Calculated properties

Crystal  Symmetry  System  Method  Remark  Result
Hf2SnSSe5  Cm, No. 8  -  PET-OMat-S+D3(BJ) (machine-learned potential)  without LO-TO splitting  top zone-centre optical mode 291 1/cm
Cs2AlGaF8  I4/mmm, No. 139  -  HSE06+BSE  -  Eb (lowest direct exciton) 1.782 eV; first bright exciton energy EX 7.179 eV; RI at 589 nm (incl. excitons) 1.543
CaYIr2Ga  Imm2, No. 44  +1.5% [001]/[100] shear strain  DFT (r2SCAN)  -  mean NN distance 2.713 Å; minimum first-shell distance around Ir 2.549 Å; longest Ir–X distance (X = first-shell neighbor) 3.109 Å
YInS2  R-3m, No. 166  -  DFT (r2SCAN)  -  average electron effective mass 1.06 mₑ
InB3AsPSb2  P1  -  r2SCAN+rVV10  -  enthalpy of formation 0.21 eV/atom
Hf2WPd  P4/mmm, No. 123  +3% uniaxial strain parallel to [110]  PET-OMat-S (machine-learned potential)  without LO-TO splitting  top zone-centre optical mode 170 1/cm
Ir3In2Al  P4/mmm, No. 123  ε_biax = +2.4% in the (001) plane  TM  -  density of states N(E) averaged over approximately EF ± 0.2 eV 0.323 states/eV per atom; strain energy 13.95 meV per atom; average in-plane normal stress (+ tensile, − compressive) 5.582 GPa
WPdPt  Cmcm, No. 63  -  HSEsol  -  computed band gap 0.00 eV
Lu3Al  Pm-3m, No. 221  at the lattice parameters of La3Al  hybrid DFT (HSE06)  -  density of states N(E) averaged over approximately EF ± 0.2 eV 0.777 states/eV per atom; average Fermi velocity 4.997 10⁵ m/s
CsGaAsH  P3m1  -  hybrid DFT (HSE06)  -  computed direct band gap 1.677 eV
Sc6CoNi3Zn2  I4mm  +1.6% biaxial strain in the (001) plane  DFT-PBEsol  -  volume 16.3 Å3/atom
L11 PdAg  R-3m  -  HISS  -  computed band gap 0.00 eV